Simulation summary

formula	space group	case	theory	WF [eV]
Ga4Rh5Ti(110) slab	P4/mmm, no. 123	thickness t = 6.2 Å	r2SCAN	4.70